| Formula | Space group | System | Functional | Remark | Result |
|---|---|---|---|---|---|
| La2Sr2O5 | C2/c, No. 15 | - | r2SCAN meta-GGA | - | mass density 5.62 g/cm^3; E_hull (compound itself excluded from the hull) 57 meV/atom; energy of cohesion 6.16 eV per atom |
| Cr8O21 | P-1, No. 2 | - | r2SCAN+U | - | net spin moment 0.00 Bohr magnetons per atom |
| In3AuO6 | P-1, No. 2 | - | r2SCAN meta-GGA | - | phonon thermal conductivity κph in the direction where it is highest, from the Boltzmann equation with r2SCAN at room temperature 9.08 W/(m K) |
| Er3CSe2 | P-3m1, No. 164 | - | r2SCAN meta-GGA | 4f moments left out | net spin moment 0.00 Bohr magnetons per atom |
| LiNbO3-type SnZnO3 | - | - | r2SCAN meta-GGA | - | volume per atom 11.3 Å³/atom |
| GaCu3 | P6_3/mmc, No. 194 | - | revTPSS | - | calculated VBM–CBM gap 0.00 eV |
| CaBa2P2 | P2_1/c, No. 14 | - | HSE06 hybrid DFT | - | calculated VBM–CBM gap 2.19 eV |
| HoFeCo | Imma | (100) surface | r2SCAN meta-GGA | - | surface energy per unit area 1.79 J m-2 |
| Mg3Fe4V6O24 | P-1 | - | harmonic phonons (r2SCAN+U, with PBEsol+U's Born charges) | - | lowest optical phonon frequency at Γ from r2SCAN+U (negative if imaginary) -60 1/cm; r2SCAN+U maximum zone-center phonon frequency without the nonanalytic correction 1002 1/cm; lowest vibrational frequency among modes that double the unit cell (r2SCAN with Hubbard U, negative for an unstable mode) -72 1/cm; frequency of the most unstable phonon mode from r²SCAN+U (negative, or 0 if all modes are stable) -72 1/cm; upper limit of the r²SCAN+U phonon spectrum 1027 1/cm |
| AlZnAsS | R3m, No. 160 | - | r2SCAN meta-GGA | - | optical dielectric constant calculated with r2SCAN 6.76 |
| InCsO2 | P6_3/mmc, No. 194 | - | r2SCAN meta-GGA | - | bulk modulus B 95 GPa |
| Zn4Ni3Li2 | P-3m1, No. 164 | - | phonons alone in r2SCAN, at 300 K | - | r2SCAN electron mean free path at room temperature 10.7 nm |
| RbAlO2 | Fd-3m | - | an optimally tuned hybrid (PBE-based) | - | tuned short-range Fock exchange fraction α 34.0 %; Wannier function spread (tuning orbital) 1.88 Å² |
| MoGeSi | I4mm | (110) surface | r2SCAN meta-GGA | - | electron work function 4.13 eV |
| PtNi7Si8 | P-1, No. 2 | - | r2SCAN meta-GGA | - | average interband ε2 from 800 to 2500 nm 16.2; average C_abs/V of a small sphere in water (λ = 700–1350 nm) 7.5 μm² per μm³; average C_abs/V of a small sphere in water (λ = 400–700 nm) 13.5 μm² per μm³ |
| AgTbO2 | R-3m, No. 166 | - | r2SCAN meta-GGA | - | mass density 7.41 g/cm^3; E_hull (compound itself excluded from the hull) 1 meV/atom |